Calculated properties

## trirutile ferrous tantalate, spins alternating (001) planes
mBJ results
largest atomic spin magnetic moment: 3.710 Bohr magnetons
lab value: FeTa2O6 (P42/mnm): ordered moment = 4.08 μB (for Fe)

## trigonal ordered Ge₀.₇₅Sn₀.₂₅ (P3m1)
PET-OMAD-S (machine-learned potential) results
lowest q = 0 optical phonon frequency ν_opt (minus sign if imaginary): 31.17 cm⁻¹

## Fe5Co2PdNi2 (P4/mmm)
DFT (PBE) results
average volume per atom: 12.0 Å^3/atom

## tetragonal BaPbF₄ (P4/nmm)
PBE+D3(BJ) results
conduction-band effective mass: 0.61 m0

## tetragonal Sr₂BiNbO₆ (P4/mmm)
DFT (r2SCAN) results
density of electronic states g(E) within roughly 0.2 eV on either side of the Fermi level: 0.121 states/eV per atom

## cubic ordered Al₀.₇₅In₀.₂₅P (P4̄3m), +1% biaxial strain in the (001) plane, other dimensions held
B3LYP results
calculated electronic band gap: 3.11 eV

## tetragonal Sr₂GaSbO₆ (P4/mmm)
DFT (r2SCAN) results
shear modulus (VRH average): 105.5 GPa
E_VRH: 260.4 GPa
c11: 331.1 GPa
c12: 96.18 GPa
c13: 93.54 GPa

## Nb2MoS5Se, sheet
DFT (PBE) results
remark: doubtful
valence band maximum below the vacuum level: 5.88 eV

## double perovskite Ba₂NiMoO₆
DFT (r2SCAN) results
remark: not the ground state
total magnetic moment per atom: 0.20 μB/atom

## tetragonal Pb₄SnSe₅ (I4/mmm)
SevenNet-l3i5 (machine-learned potential) results
formation enthalpy: -0.54 eV per atom

## tetragonal FeCo₂Ni (I4/mmm)
BLYP results
density of electronic states g(E) within roughly 0.2 eV on either side of the Fermi level: 0.977 states/eV per atom
average Fermi velocity: 3.110 10⁵ m/s
spin polarization near the Fermi level: -68.96 %
largest atomic spin magnetic moment: 2.568 Bohr magnetons

## trigonal ordered In₀.₅Al₀.₅Sb (P3m1)
DFT (PBEsol) results
formation enthalpy: -0.08 eV per atom